First-principles data

formula & symmetry & system & functional & remark & result \\
\hline
hcp Co(0001) & - & 15.8 Å thick & GGA-PBEsol & - & density of electronic states g(E) within roughly 0.2 eV on either side of the Fermi level 0.866 states/eV per atom; spin polarization around the Fermi energy -64.11 %; highest spin moment of any atom 1.688 Bohr magnetons \\
NiFeB$_2$(100) & Pmn2$_1$ & 7.7 Å thick & GGA-PBEsol & doubtful & density of electronic states g(E) within roughly 0.2 eV on either side of the Fermi level 0.461 states/eV per atom \\
Sn$_2$Mg$_2$As$_3$(11$\bar{2}$0) & R3m & 6.1 Å thick & r2SCAN meta-GGA & - & density of electronic states g(E) within roughly 0.2 eV on either side of the Fermi level 0.247 states/eV per atom \\
Au & - & film with its surfaces parallel to the (111) planes, thickness ~12 Å, Cu replacing the outermost Au atoms & DFT-LDA & - & density of electronic states g(E) within roughly 0.2 eV on either side of the Fermi level 0.307 states/eV per atom \\
Nb(110) & Im$\bar{3}$m & 6.9 Å thick & GGA-PBE & - & density of electronic states g(E) within roughly 0.2 eV on either side of the Fermi level 1.264 states/eV per atom \\
PdBr2 & R-3m & sheet, 1 layer & LDA (VWN) & - & density of electronic states g(E) within roughly 0.2 eV on either side of the Fermi level 2.064 states/eV per atom \\
WNbS$_4$ & Pm & two-dimensional crystal, 2-layer slab & DFT-LDA & - & density of electronic states g(E) within roughly 0.2 eV on either side of the Fermi level 0.491 states/eV per atom \\
L12 AuAg3 & Pm-3m & (111) surface, 7.2 Å film & WC & doubtful & density of electronic states g(E) within roughly 0.2 eV on either side of the Fermi level 0.494 states/eV per atom \\
Pd2SiGe & P21 & (001) surface, 5.4 Å film & r2SCAN meta-GGA & doubtful & density of electronic states g(E) within roughly 0.2 eV on either side of the Fermi level 0.219 states/eV per atom \\
V$_2$CSi(11$\bar{2}$0) & R$\bar{3}$m & 7.2 Å thick & GGA-PBE & - & density of electronic states g(E) within roughly 0.2 eV on either side of the Fermi level 0.901 states/eV per atom \\
rhombohedral Sb(11$\bar{2}$0) & R$\bar{3}$m & 4.4 Å thick & r2SCAN meta-GGA & - & density of electronic states g(E) within roughly 0.2 eV on either side of the Fermi level 0.256 states/eV per atom \\
RhLaGe$_3$(100) & I4mm & 8.8 Å thick & r2SCAN meta-GGA & - & density of electronic states g(E) within roughly 0.2 eV on either side of the Fermi level 0.457 states/eV per atom \\